DFT results

formula & space group & system & method & result \\
\hline
Ag2GeS3 & Cc & +1% biaxial strain in the (010) plane, other dimensions held & PET-OMAD-S (machine-learned potential) & E_strain 1.671 meV atom⁻¹; average in-plane normal stress (+ tensile, − compressive) 1.215 GPa \\
C5Si4Ti & I-4 & (001) biaxial strain, ε = +2.4% & r²SCAN & E_strain 13.09 meV atom⁻¹; average in-plane normal stress (+ tensile, − compressive) 7.823 GPa \\
high-temperature Ge3Ru2 & - & (001) biaxial strain, ε = +3% & PET-OMat-S (machine-learned potential) & E_strain 27.44 meV atom⁻¹; average in-plane normal stress (+ tensile, − compressive) 8.826 GPa \\
C3Si2Zr & Imm2 & +1.5% axial strain in the [010] direction & r²SCAN & E_strain 1.767 meV atom⁻¹; uniaxial normal stress (compression negative) 3.091 GPa \\
Cu2S2SiTe2Zn & C2 & (001) in-plane biaxial strain of +1.5%, no out-of-plane cell relaxation & r2SCAN+D4+SOC & E_strain 4.821 meV atom⁻¹; average in-plane normal stress (+ tensile, − compressive) 2.303 GPa \\
Li3Sc3Ag3Al2Ga & Imm2 & +0.5% biaxial strain in the (001) plane & PET-MAD-S 1.6 (machine-learned potential) & E_strain 0.237 meV atom⁻¹; average in-plane normal stress (+ tensile, − compressive) 0.434 GPa \\
Mg3BN3 & P4/mmm & +1.2% shear strain between [110] and [001] & OFR2 & E_strain 0.098 meV atom⁻¹; shear stress 0.217 GPa \\
In2SSe5Y2 & Cm & -3% axial strain in the [001] direction & rVV10 & E_strain 4.151 meV atom⁻¹; uniaxial normal stress (compression negative) -1.483 GPa \\
AuKSe2 & P4/mbm & (100) biaxial strain, ε = -3% & BEEF-vdW & E_strain 9.608 meV atom⁻¹; average in-plane normal stress (+ tensile, − compressive) -1.753 GPa \\
CN4Si2 & Aea2 & applied [001]–[100] shear of +0.75% & GGA-PBEsol & E_strain 0.188 meV atom⁻¹; shear stress 0.598 GPa \\
TiIrCoGe & I-4m2 & -1% uniaxial strain along [001] & HSE & E_strain 1.182 meV atom⁻¹; uniaxial normal stress (compression negative) -1.435 GPa \\
4H-SiC & P63mc & +3% biaxial strain in the (10-10) plane, other dimensions held & PET-OMAD-S (machine-learned potential) & E_strain 30.20 meV atom⁻¹; average in-plane normal stress (+ tensile, − compressive) 14.70 GPa \\
CdPb3Te4 & Pmmm & (001) biaxial strain, ε = +1% & HISS+SOC & E_strain 1.664 meV atom⁻¹; average in-plane normal stress (+ tensile, − compressive) 0.815 GPa \\
ZnIn2Se4 & P-42m & -2% biaxial strain in the (001) plane & optB88-vdW+U & E_strain 3.661 meV atom⁻¹; average in-plane normal stress (+ tensile, − compressive) -1.057 GPa \\
two-layer pseudowollastonite (CaO3Si) & - & (001) biaxial strain, ε = +2% & MACE-MPA-0 (machine-learned potential) & E_strain 3.470 meV atom⁻¹; average in-plane normal stress (+ tensile, − compressive) 1.971 GPa \\
Br8MgPb2Zn & C2/m & -4.5% axial strain in the [010] direction & optB88-vdW & E_strain 8.103 meV atom⁻¹; uniaxial normal stress (compression negative) -2.020 GPa \\
rhombohedral Al4C3 & - & (10-10) biaxial strain, ε = +1% & r²SCAN & E_strain 2.635 meV atom⁻¹; average in-plane normal stress (+ tensile, − compressive) 3.684 GPa \\
HgMgP4Sn2 & I-4 & +0.8% axial strain in the [001] direction & GGA-PBEsol & E_strain 0.240 meV atom⁻¹; uniaxial normal stress (compression negative) 0.391 GPa \\
Na3H2At & I4/mmm & -2% biaxial strain in the (001) plane & rev-vdW-DF2 & E_strain 5.425 meV atom⁻¹; average in-plane normal stress (+ tensile, − compressive) -1.180 GPa \\
In2Al2P3As & R3m & +3% biaxial strain in the (0001) plane, other dimensions held & PET-OMAD-S (machine-learned potential) & E_strain 20.51 meV atom⁻¹; average in-plane normal stress (+ tensile, − compressive) 4.389 GPa \\
chalcopyrite CuTe2Tl & - & (001) biaxial strain, ε = -1.5% & PET-MAD-S 1.6 (machine-learned potential) & E_strain 2.067 meV atom⁻¹; average in-plane normal stress (+ tensile, − compressive) -0.682 GPa \\
AgLi2PS4 & I-42m & +4.5% shear strain between [100] and [001] & optB86b-vdW & E_strain 2.066 meV atom⁻¹; shear stress 0.748 GPa \\
CdZn3Se3Te & Cm & -3% uniaxial strain along [001] & r²SCAN & E_strain 4.286 meV atom⁻¹; uniaxial normal stress (compression negative) -1.758 GPa \\
CdLi2S4Sn & I-42m & (001) biaxial strain, ε = -1.5% & r²SCAN & E_strain 1.885 meV atom⁻¹; average in-plane normal stress (+ tensile, − compressive) -0.902 GPa \\